Simulation summary

According to r2SCAN meta-GGA, Cu on Si's site at the Frank partial of interstitial type in Si (Fd-3m) (Burgers vector 1/3⟨111⟩, line along ⟨110⟩, fault plane (111), core structure: 5/7 ring, with every atom fourfold, one defect per 15.4 Å of line) (remark: this method missed its lab check) has an E_b to the dislocation (q = -1, E_b > 0 attractive) of 2.12 eV.